Simulation summary

InNiPt2 (space group #123)
functional: r²SCAN
interband ε2 averaged over 800–2500 nm: 43

CGa2Ru2Sr2 (space group #12)
functional: r²SCAN
interband ε2 averaged over 800–2500 nm: 22

AuCa2Ge4Zn3 (space group #115)
functional: r²SCAN
interband ε2 averaged over 800–2500 nm: 29

CuLa2Sn3 (space group #69)
functional: r²SCAN
interband ε2 averaged over 800–2500 nm: 25

CuPd3Zn (space group #63)
functional: r²SCAN
interband ε2 averaged over 800–2500 nm: 33

AgCu3 (space group #194)
functional: r²SCAN
interband ε2 averaged over 800–2500 nm: 3.8

Cr2Mn3Ti (space group #123)
functional: r²SCAN
interband ε2 averaged over 800–2500 nm: 20

Al4Co2GaZr (space group #139)
functional: r²SCAN
interband ε2 averaged over 800–2500 nm: 28

Pt2Sc (space group #12)
functional: r²SCAN
interband ε2 averaged over 800–2500 nm: 29

RhAu2Zn2 (space group Cmmm)
functional: r²SCAN
interband ε2 averaged over 800–2500 nm: 35

CSn2Ti6 (space group #164)
functional: r²SCAN
interband ε2 averaged over 800–2500 nm: 40

CrV7 (space group #139)
functional: r²SCAN
interband ε2 averaged over 800–2500 nm: 22

NbPtSi (space group #189)
functional: r²SCAN
interband ε2 averaged over 800–2500 nm: 32

CoIr2Pd (space group #166)
functional: r²SCAN
interband ε2 averaged over 800–2500 nm: 85

Pd2Au8Sn (space group C2/m)
functional: r²SCAN
interband ε2 averaged over 800–2500 nm: 33

CuInNd (space group #189)
functional: r²SCAN
interband ε2 averaged over 800–2500 nm: 33

CuGa5Mg (space group #123)
functional: r²SCAN
interband ε2 averaged over 800–2500 nm: 62

SrPtGeSi2 (space group I4mm)
functional: r²SCAN
interband ε2 averaged over 800–2500 nm: 39

Pt2Sn3Sr3 (space group #63)
functional: r²SCAN
interband ε2 averaged over 800–2500 nm: 22

YScAl6 (space group P-6m2)
functional: r²SCAN
interband ε2 averaged over 800–2500 nm: 33

CaMgPtSn (space group #36)
functional: r²SCAN
interband ε2 averaged over 800–2500 nm: 27

La4PtSe2Te (space group #10)
functional: r2SCAN+rVV10
interband ε2 averaged over 800–2500 nm: 17

Nb2Pd9Zn (space group #123)
functional: r²SCAN
interband ε2 averaged over 800–2500 nm: 40

Ga4Sr3Zn2 (space group #187)
functional: r²SCAN
interband ε2 averaged over 800–2500 nm: 21